Simulation summary

Q: What does PBEsol on HSE06 geometries give for the (B_Al + B_Al) complex in 2H-AlN (charge -1, spin 1/2, about C1 symmetry, nucleus: Al with 4 N at 1.89 to 1.92 Å, 3.1 Å from the atom with the most spin) (remark: this charge is never the stable one; the isotropic part lacks core polarization)?
A: The isotropic ²⁷Al HFCC is 29.3 MHz and the ²⁷Al anisotropic hyperfine constant b (A∥ = a + 2b) is 1.54 MHz.

Task: estimate the DD-PBE0 on HSE06 geometries result for the (Hf_Al + Zr_Al) complex in corundum (Al2O3) (charge +1, spin 1/2, about C3 symmetry, nucleus: Al with 6 O at 1.83 to 2.01 Å, 3.49 Å from the atom with the most spin, mean of 3 alike) (remark: the isotropic part lacks core polarization).
Answer: isotropic ²⁷Al HFCC 2.78 MHz and ²⁷Al anisotropic hyperfine constant b (A∥ = a + 2b) 0.46 MHz